Calculated properties

O interstitial defect in amorphous In2O3 by HSE06 (relaxed in HSE06) (remark: a learned potential made the glass; not checked against measurements, and a related check on crystals missed) -> σ(U) over sites 0.39 eV